{"compound": "gas-phase electron-impact dissociative ionization e + InH3(CO) → InH2(CO)⁺ + H + 2e", "method": "B2GP-PLYP-D3(BJ)//ωB97X-D3(BJ)", "remark": "not checked against measurements", "minimum energy thermochemically required for the reaction at 0 K [eV]": 9.27}
{"compound": "transition structure for the gas-phase conversion of MoCl5 and HOSiH2OSiH2OH into Mo(OSiH2OSiH2OH)Cl4 and HCl", "system": "doublet path; second reactant: a molecular model of a pair of neighbouring silanols; surface modeled: silica", "method": "ωB97X-D3(BJ)", "imaginary frequency ν‡ (absolute value) [cm⁻¹]": 1017, "sum of Hirshfeld charges on the atoms of the first reactant [e]": 0.05, "spin density summed over the first reactant's atoms": 0.99}
{"compound": "dissociation of adsorbed H2 into 2 adsorbed H atoms on Ru(10-11)", "method": "harmonic transition-state theory on RPBE//rev-vdW-DF2", "remark": "it probably has a faster way to split", "200 °C forward rate constant, log10(k/s⁻¹)": 13.0, "300 °C forward rate constant, log10(k/s⁻¹)": 13.0, "400 °C forward rate constant, log10(k/s⁻¹)": 13.0, "log10 of the reverse rate coefficient in s⁻¹ per surface site at 300 °C, for unit coverages of the reacting species": 7.2, "log10 of the reaction probability per gas-surface collision at 300 °C": 0.0}
{"compound": "CF2 on Ir(111) with one fcc-hollow O per four surface Ir atoms in a (2×2) arrangement", "system": "coverage 0.98 per nm², reacted: split into CF (on Ir and O) and F (on Ir), 1 C-F bond opened", "method": "rev-vdW-DF2", "remark": "not checked against measurements; other products may be lower", "reactive chemisorption energy, gas-phase reference (negative = exothermic) [eV]": -3.32}
{"compound": "a shorted capacitor of wurtzite Al0.67Sc0.33N (0001) between W-ended WN(0001) electrodes", "system": "8 cation planes thick, ordered alloy with zigzag chains of the rarer cation, NiAs-type WN strained to fit the film, abrupt single-domain model, planes counted from the interface that the polarization points away from", "method": "r2SCAN+rVV10", "remark": "not checked against measurements", "average cation Bader charge in cation layer 7 [e]": 2.23, "average cation Bader charge in cation layer 8 [e]": 2.09}
{"compound": "Pt", "space_group": "Fm-3m", "system": "free-standing 1.76 nm thick (100) film, 9 atomic layers", "method": "r2SCAN on rescaled PBEsol geometries", "remark": "not checked against measurements", "excess energy with respect to bulk at 0 K [eV per atom]": 0.222, "surface excess energy based on nominal area at 0 K [J/m2]": 2.06}
{"compound": "w-AlN", "system": "tin incorporated on the aluminum sublattice, net charge +1 e", "method": "HSE06", "Sn self-force constant along the softest principal axis [eV/Å²]": 25.8, "Sn self-force constant in the principal direction of intermediate stiffness [eV/Å²]": 29.3, "Sn self-force constant along the stiffest principal axis [eV/Å²]": 29.3}
{"compound": "third transition state in the aqueous cleavage of the Si-N bond of Si(NH2)2-NH in the ring Si(NH2)2NH(SiH2NH) (a cluster model of silicon nitride) by HF", "system": "3 further explicit waters, etchant at 1 mol/L, associative path; at this point: Si-N breaks and H transfer", "method": "B3LYP-D4/C-PCM", "Si–N distance to the leaving group [Å]": 2.152, "imaginary frequency (absolute value) [cm⁻¹]": 472}
{"compound": "slab of Si(110) whose top-layer atoms are each capped with one H", "system": "etch step (*Si)(*SiH)2SiH + H2O(g) → (*Si)(*SiH)2Si(OH) + H2(g) (H2O replacing H), computational cell spanning 1.25 nm² in the surface plane", "method": "r2SCAN+rVV10", "remark": "this method missed its lab check on barriers", "activation barrier relative to the adsorbed reactants [eV]": 1.50, "relative TS energy (separated reactants = 0) [eV]": 1.37, "reverse barrier from the adsorbed products [eV]": 2.03, "effective barrier (largest energy rise from an earlier to a later state along the pathway, including desorption) [eV]": 1.50}
{"compound": "an O vacancy in amorphous In-Ga-Zn oxide (In:Ga:Zn = 2:1:1)", "system": "171-atom sample no. 2, Fermi level at the conduction band minimum, against ½O2", "method": "HSE06", "remark": "a learned potential made the glass; not checked against measurements; corrected for the glass's own relaxation", "formation energy of the energetically most favourable site, charge +2 [eV]": 1.94}
{"compound": "wurtzite GaN with Sc on 16.7% of the cation sites", "system": "stress-free, one quasi-random Ga40Sc8N48 cell", "method": "PBEsol", "remark": "not checked against measurements", "piezoelectric coupling coefficient kt^2 [%]": 4.0}
{"compound": "an adlayer of OH on Al-terminated θ-CuAl2(001)", "system": "1.46 nm² cell", "method": "rev-vdW-DF2", "remark": "not checked against measurements; the surface itself rearranges; at best metastable in rev-vdW-DF2; may be far too high, as forms that rebuild the surface were set aside", "mean formation energy per adsorbate at 16.4 per nm², against H2O(g) and H2(g) [eV]": -1.34}
{"compound": "Zr2TlC", "space_group": "P63/mmc", "system": "r2SCAN structure", "method": "HSE06 + Boltzmann transport with a constant mean free path", "remark": "the same calculation in r2SCAN missed its lab check; so anisotropic that a polycrystal's value can lie far from the mean", "effective carrier density derived from the magnitude of the averaged Hall coefficient at 295 K [×10²² cm⁻³]": 0.971, "Hall-effect mobility at 295 K per nm of carrier mean free path [cm²/Vs]": 2.88}
{"compound": "amorphous Al2O3 with 7.2 OH/nm²", "system": "reaction O-H* + MoCl5 → O-MoCl4* + HCl at a full inhibitor layer of acetic acid (bound by AcOH + OH* → C2H3O2* + H2O; 5.4 per nm²), cell footprint 1.11 nm²", "method": "rev-vdW-DF2//r2SCAN+rVV10", "remark": "not checked against measurements; a higher saddle may lie on the way; a surface atom is drawn up, over an unknown barrier; an unconfirmed saddle; one patch of a glass that a learned potential made; other bonds change too; the reference layer relaxed to a lower form; the slab has a lower form", "ETS − E(separated reactants) [eV]": 1.77, "activation energy from the adsorbed state [eV]": 2.71, "change in transition-state energy due to the inhibitor (inhibited − uninhibited, most favorable site on each) [eV]": 2.79}
{"compound": "bare Mo(110)", "system": "surface Mo atom (bonded to 10 Mo, and to Cl and Ti of the adsorbate; level with the adsorbate-free surface's top heavy atom; one of 4 alike) beside reacted TiCl4 (split into Cl2Ti (on Mo) and 2 × Cl (on Mo)), coverage 0.89 per nm²", "method": "r2SCAN ΔSCF on r2SCAN+rVV10 geometries", "remark": "its lab check passed, but had no case like this; other products may be lower", "EB(Mo 3d5/2) (EF = 0, calibrated to one experimental line) [eV]": 227.65, "ΔEB(Mo 3d5/2) relative to the substrate line [eV]": -0.25, "initial-state term of ΔEB(Mo 3d5/2) relative to the substrate line [eV]": -0.19, "Mo 3d5/2 final-state shift vs. the substrate line [eV]": -0.06}
{"compound": "missing O atom near the interface of a SiO2 film on Si(001)", "system": "0.0 Å into the Si from interface 1, total charge 0, reaction: Si-Si + HF → Si-F + H-Si", "method": "RPBE", "remark": "one path at one site in one model; an end point may not be fully relaxed; the path dips below its start; the reactants have a lower arrangement; not checked against measurements", "relative energy of the initial state (zero: separated neutral site and HF gas molecule) [eV]": 0.44}
{"compound": "a-In2O3", "system": "H atom (of a hydroxyl; nearest O at 0.978 and 2.04 Å; its O has In at 2.19 Å (which has 5 O), In at 2.25 Å (5 O), In at 2.54 Å (6 O)) at interstitial H (charge +1; as a hydroxyl; nearest metals In at 2.6 Å, In at 2.6 Å, In at 2.6 Å, In at 3.1 Å and In at 3.5 Å)", "method": "r2SCAN", "remark": "such values missed their lab check, which had only other elements; a learned potential made the glass", "²H quadrupolar coupling constant (C_Q) [MHz]": 0.261, "asymmetry ηQ of the quadrupole coupling tensor": 0.07}
{"compound": "clean W(110)", "system": "reaction RuCp2 → C10H9Ru* + H* (by C-H scission; RuCp2 = bis(cyclopentadienyl)ruthenium), cell footprint 1.13 nm²", "method": "RPBE//r2SCAN+rVV10", "remark": "r2SCAN+rVV10 missed its lab check on barriers; crowded by its periodic images", "ETS − E(separated reactants) [eV]": -0.45}
{"compound": "InGaZnO4 in a low-density amorphous state at 5.24 g/cm³", "system": "O atom (bonded to 3 In and 1 Zn; 3.42 Å from the defect) at an O vacancy holding two H (charge +2; as one H on metal and a hydroxyl; the missing O was bonded to 2 Ga and 1 Zn; nearest metals Ga at 1.8 Å, Zn at 2.0 Å, Ga at 2.7 Å, Zn at 3.1 Å and Zn at 3.6 Å)", "method": "r2SCAN", "remark": "such values missed their lab check; a learned potential made the glass", "C_Q(¹⁷O) [MHz]": 2.28, "asymmetry ηQ of the quadrupole coupling tensor": 0.43}
{"compound": "clean β-Si3N4(0001) slab", "system": "band of the symmetric Si-N stretch of N bonded to Hf and two Si (mixed with the skeletal bend at Si bonded to Cl, Hf and three N; one mode per cell) at the reacting site after the step HfCl4 → HfCl3* + Cl*, cell covering 1.5 square nanometres", "method": "PBEsol", "remark": "not checked against measurements; the product may have lower forms; less sure, as it couples to atoms that were held; rough, from few k-points", "IR intensity per cell summed over both in-plane directions [km/mol]": 10}
{"compound": "the gas-phase dissociative ionization e⁻ + SbCl2(OMe) → SbCl2 + OCH3⁺ (rearranged) + 2 e⁻", "method": "B2GP-PLYP-D3(BJ)//ωB97X-D3(BJ)", "remark": "not checked against measurements", "minimum energy thermochemically required for the reaction at 0 K [eV]": 10.33}
{"compound": "a-In-Ga-O (cation ratio In:Ga = 3:1)", "system": "In atom (bonded to 5 O; to 6 O without the defect; 2.22 Å from the defect) at an O vacancy (charge +2; the missing O was bonded to 4 In; nearest metals In at 2.0 Å, In at 2.2 Å, In at 2.3 Å, In at 3.0 Å and Ga at 3.2 Å)", "method": "HSE06 on r2SCAN geometries", "remark": "such values missed their lab check, which had only other elements; a learned potential made the glass", "C_Q(¹¹⁵In) [MHz]": -146}
{"compound": "vacancy of W in free-standing monolayer WS2 (2H) under 2% biaxial compression", "method": "r2SCAN+rVV10 + spin-orbit coupling", "remark": "such values missed their lab check", "ε(−/2−) − Ev [eV]": 1.99, "Ec − ε(−/2−) [eV]": -0.23, "charge-state transition energy E(-1/-2) on the absolute vacuum scale [eV]": -3.66}
{"compound": "clean (-111) facet of monoclinic HfO2", "system": "reaction HfCp(NMe2)3 → Hf(C5H5)(NMe2)2* + NMe2* (dissociative adsorption), cell cross-section 1.31 nm² parallel to the surface", "method": "r2SCAN+rVV10", "remark": "this method missed its lab check on barriers; a higher saddle may lie on the way; a more strongly bound state lies off this path; the saddle covers only a later part of the step; the saddle may be that of another motion", "activation barrier relative to the adsorbed state [eV]": 0.83, "Ea,overall (largest energy increase from any state to a later one) [eV]": 0.83}